Simulation summary

| compound | case | theory | remark | result |
|---|---|---|---|---|
| anatase TiO2:Sc,Sb (2 Sc and 2 Sb at Ti sites, 8-formula-unit cell) | lowest-energy config. found, stress σ = 0, s.g. P2221, ideal anatase axes a ≤ b | PBEsol on r2SCAN+rVV10 geometries | not checked against measurements | mean Z*_aa(Sb) 5.80 e; mean Sb BEC along b 5.80 e; mean antimony Born dynamical charge along c 4.85 e; mean Z*_aa(O) -2.62 e; mean O BEC along b -2.62 e; mean oxygen Born dynamical charge along c -2.43 e |
| rutile-structured TiO2 with Sb-for-Ti and N-for-O substitutions (1 and 1, respectively, per 8-f.u. supercell) | lowest-energy atomic arrangement found, Imm2 after optimization at zero stress, referred to ideal rutile axes a ≤ b | PBEsol on r2SCAN+rVV10 geometries | not checked against measurements | mean Z*_aa(Sb) 5.74 e; mean Sb BEC along b 5.74 e; mean antimony Born dynamical charge along c 6.09 e; mean Z*_aa(Ti) 5.85 e; mean Ti BEC along b 5.85 e; mean titanium Born dynamical charge along c 7.38 e |
| anatase TiO2:Al,Sb (1 Al and 1 Sb at Ti sites, 8-formula-unit cell) | most stable of the configurations tested, unstressed P-42m structure, axes as in ideal anatase with a ≤ b | PBEsol on r2SCAN+rVV10 geometries | not checked against measurements | mean Z*_aa(Sb) 4.38 e; mean Sb BEC along b 4.38 e; mean antimony Born dynamical charge along c 5.81 e; mean Z*_aa(O) -2.88 e; mean O BEC along b -2.88 e; mean oxygen Born dynamical charge along c -2.55 e |
| anatase TiO2:La,Sb (1 La and 1 Sb at Ti sites, 8-formula-unit cell) | lowest-energy config. found, stress σ = 0, s.g. P1, ideal anatase axes a ≤ b | PBEsol on r2SCAN+rVV10 geometries | not checked against measurements | mean Z*_aa(Sb) 5.67 e; mean Sb BEC along b 5.88 e; mean antimony Born dynamical charge along c 5.09 e; mean Z*_aa(O) -2.81 e; mean O BEC along b -2.80 e; mean oxygen Born dynamical charge along c -2.52 e |